* Hf₃MgN₄ (P6₃/mmc), wavelength: 633, thickness: 10: r²SCAN, for the best-conducting or the mean polarisation photon energy at which the interband ε_2 reaches 1 for the best-conducting or the mean polarization 0.47 eV
* Sc₄SrO₆ (C2/m): r²SCAN, for the best-conducting or the mean polarisation lowest plasmon energy ħω_p (highest-conductivity or averaged polarization) 2.34 eV
* CrTi₃P₆O₂₄ (R3), (21̄1̄6) face, no spin: r²SCAN (remark: may be polar) E_surf 1.06 J/m²
* boron oxide (Pbcn): DD-RSH-CAM theoretical DD-RSH-CAM direct–fundamental gap difference E_g,dir − E_g 0.20 eV
* Zn₉Cu₆Mg₂Ca₂ (R3̄m), (123̄2) face: r²SCAN E_surf 1.10 J/m²
* AlSi₄C₄N (R3m): r²SCAN+rVV10, without spin-orbit coupling, at 300 K electron effective mass for density of states calculations 1.21 m_e, DOS effective mass m_d* for holes 2.10 m_e
* KTiAs (P4/nmm): r²SCAN+rVV10 formation energy per atom -0.70 eV atom⁻¹
* ordered Sr₁.₅Ca₀.₅MnO₄ (P4mm): r²SCAN+U total magnetic moment per atom 0.00 μB/atom